Calculated properties

formula  theory  mh* (harmonic average over directions) [m0]
B1 calcium sulfide  SCAN  0.529